Computed values

Calculations on CuPt-ordered GaAlAs2 (-2.25% uniaxial strain along [0001], other dimensions held) with SevenNet-l3i5 (machine-learned potential) (remark: without LO-TO splitting) yield a highest zone-center phonon frequency of 344 cm-1.
Calculations on As1 B2 Ga2 N3 (Pmm2, No. 25) with rev-vdW-DF2 yield a density of 4.092 g/cm³, a mean distance to the nearest neighbour of 1.719 Å, a lattice constant a of 3.083 Å, a lattice constant b of 6.769 Å, a lattice constant c of 5.407 Å and a mean distance from the As site to its 3 nearest neighbours of 1.983 Å.
Calculations on LaBiGa2O6 (P4/mmm) with DFT-PBE yield a lattice constant a of 3.911 Å, a lattice constant c of 7.810 Å, a density of 8.109 g/cm³, a mean distance to the nearest neighbour of 2.114 Å, a shortest distance from Bi to its first shell of neighbours of 2.765 Å and a longest distance from Bi to its first shell of neighbours of 2.769 Å.
Calculations on Nb1 Ti9 (P-6m2, No. 187) with PET-MAD-S 1.6 (machine-learned potential) yield a formation energy of 0.0 eV/atom.
Calculations on B1 In1 N2 (R3m, No. 160) (at 8 GPa) with PET-OMat-S (machine-learned potential) yield a volume of 10 Å³/atom.
With LDA+SOC, we obtain for Mo1 Nb3 S8 (Pmm2, No. 25) (+2% uniaxial strain along [001]) (remark: doubtful) a density of states within about 0.4 eV of the Fermi level of 0.574 states/eV per atom.
With DFT-PBEsol, we obtain for Ge1 Pd2 Pt2 Si3 (Pm, No. 6) (+2% biaxial strain in the (001) plane) a density of states within about 0.2 eV of the Fermi level of 0.233 states/eV per atom, an energy relative to the unstrained cell of 8.514 meV/atom and a mean in-plane stress, positive in tension of 4.513 GPa.
Calculations on c-Na3SbS4 (+1% uniaxial strain along [111]) with GW (G0W0@PBE) yield a calculated band gap of 3.4 eV.
With SevenNet-l3i5 (machine-learned potential), we obtain for Al1 Ba2 O6 Ta1 (Fm-3m, No. 225) a lowest optical phonon at the zone centre (negative if imaginary) of 131.9 cm⁻¹.
Calculations on CaZnO2 (R-3m) with MACE-MPA-0 (machine-learned potential) yield a formation energy of -2.2 eV/atom.
Calculations on cubic WO3 (-1% biaxial strain in the (110) plane) with CHGNet 0.3.0 (machine-learned potential) (remark: without LO-TO splitting) yield a highest zone-center phonon frequency of 532 cm-1.
Calculations on Cd1 Se1 Sn1 Te1 (Ima2, No. 46) with DFT (LDA) yield a volume of 26 Å³/atom.
Calculations on In2SeS (P-3m1) with DFT (LDA) yield a hole mass (harmonic mean over directions) of 0.119 m_e.
Calculations on α-quartz-type CO2 (at 5 GPa) with GW (G0W0@PBEsol) yield a calculated smallest direct gap of 9.434 eV.
Calculations on Ge1 Si1 (R-3m, No. 166) with GFN1-xTB (tight binding) yield a lowest optical phonon at the zone centre (negative if imaginary) of 69.31 cm⁻¹.
With SevenNet-l3i5 (machine-learned potential), we obtain for Hf1 N4 Ti1 Zr2 (Cm, No. 8) a shear modulus (Hill average) of 129.1 GPa, a Young's modulus (Hill average) of 331.9 GPa, a highest zone-centre vibration of the computed cell of 684.1 cm⁻¹, an energy relative to the Pmm2 order with 62% unlike pairs of -3.823 meV/atom, a Poisson's ratio (Hill average) of 0.285 and a longitudinal speed of sound in a polycrystal of 7.173 km/s.
With DFT-PBEsol, we obtain for CdHgTe2 (P3m1) a lattice constant a of 4.593 Å, a lattice constant c of 7.525 Å, a density of 6.864 g/cm³, a mean distance to the nearest neighbour of 2.814 Å, a shortest distance from Te to its first shell of neighbours of 2.810 Å and a longest distance from Te to its first shell of neighbours of 2.823 Å.
With SevenNet-l3i5 (machine-learned potential), we obtain for Mo1 O9 W2 (Cmmm, No. 65) a shear modulus (Hill average) of 98.02 GPa, a Young's modulus (Hill average) of 243.4 GPa, a Poisson's ratio (Hill average) of 0.241, a longitudinal speed of sound in a polycrystal of 7.311 km/s, a transverse speed of sound in a polycrystal of 4.269 km/s and an elastic Debye temperature of 563.7 K.
Calculations on Hg1 Pb3 S5 Sn1 (I4mm, No. 107) with DFT-PBEsol yield a lattice constant a of 4.122 Å, a lattice constant c of 28.70 Å, a density of 7.502 g/cm³, a mean distance to the nearest neighbour of 2.755 Å, a shortest distance from S to its first shell of neighbours of 2.629 Å and a longest distance from S to its first shell of neighbours of 3.102 Å.
Calculations on SnTiS2Se2 (P3m1) (+0.5% biaxial strain in the (0001) plane) with B3LYP (remark: doubtful: the step to a band edge, which was taken from another method's bands, may not hold here) yield a calculated band gap of 1.3 eV.
Calculations on Ga2BAs3 (Imm2) (-2% biaxial strain in the (010) plane) with MACE-MPA-0 (machine-learned potential) yield a lowest optical phonon at the zone centre (negative if imaginary) of 79.10 cm⁻¹.
With DFT-PBEsol, we obtain for BiFeO3 (Pm-3m) a net magnetic moment of 0.6 μB/atom. When BiFeO3 (perovskite) is measured, the saturation moment per atom is 0.01 μB (in a saturating field, 5 K, weak ferromagnetism of canted antiferromagnet, epitaxial film, SQUID magnetometry).
Calculations on Mo3 S8 W1 (Imm2, No. 44) (-1% biaxial strain in the (010) plane) with PBE+D3(BJ) yield a hole mass (harmonic mean over directions) of 0.737 m_e, an energy relative to the unstrained cell of 3.417 meV/atom and a mean in-plane stress, positive in tension of -2.990 GPa.
With DFT-PBE, we obtain for O9 Pb3 Sn1 Ti2 (Cm, No. 8) a lattice constant a of 11.22 Å, a lattice constant b of 5.472 Å, a lattice constant c of 7.323 Å, a density of 7.418 g/cm³, a mean distance to the nearest neighbour of 2.021 Å and a β of the conventional cell of 102.5 °.
With rev-vdW-DF2, we obtain for AlB2N3 (Fmm2) (at 1 GPa) a volume of 10 Å³/atom.
With DFT-PBEsol, we obtain for a 2D form of Cd1 F2 (+3.2% uniaxial strain along a shortest lattice vector) (remark: doubtful) a hole mass (harmonic mean over directions) of 2.155 m_e.
Calculations on O2 Ti1 (P42/nmc, No. 137) (on the lattice of HfO2) with CHGNet 0.3.0 (machine-learned potential) yield a lowest optical phonon at the zone centre (negative if imaginary) of -102.9 cm⁻¹.
Calculations on LaScHf2O7 (C2) (+1.6% uniaxial strain along [010]) with DFT-PBEsol yield a longest distance from O to its first shell of neighbours of 2.274 Å and a mean transverse strain of -0.313 %.
With PET-MAD-S 1.6 (machine-learned potential), we obtain for BAlNSb (Pmm2) a volume of 15 Å³/atom.
With DFT-PBE, we obtain for a sheet of Pd2TeSeS2 a lattice constant a of 5.695 Å, a lattice constant b of 5.861 Å, a mean distance to the nearest neighbour of 2.348 Å, a height between the outermost atoms of 1.607 Å, a shortest distance from Se to its first shell of neighbours of 2.292 Å and a longest distance from Se to its first shell of neighbours of 2.460 Å.
With DFT-r2SCAN, we obtain for Al2 Hf1 O6 Pb1 (P4/mmm, No. 123) a calculated band gap of 2.6 eV.
Calculations on matlockite (PbFCl) (-3% biaxial strain in the (001) plane) with SevenNet-l3i5 (machine-learned potential) yield an energy relative to the unstrained cell of 7.083 meV/atom and a mean in-plane stress, positive in tension of -1.814 GPa.